DFT results

| compound | symmetry | system | theory | result |
|---|---|---|---|---|
| Pb3HgS4 | P3m1 | - | SCAN | calculated Eg^dir 1.073 eV |
| Mg4Se3Te | P3m1 | - | GW (G0W0@PBEsol) | calculated Eg^dir 2.910 eV |
| PtPdSi2 | P21/m | -0.5% [100] uniaxial strain | PW91 | average DOS within approximately ±0.2 eV of the Fermi level 0.236 states/eV per atom |
| W3Mo | P2/m | -1.5% uniaxial strain along [100] | PBEsol | atomic volume 15.5 Å³ per atom |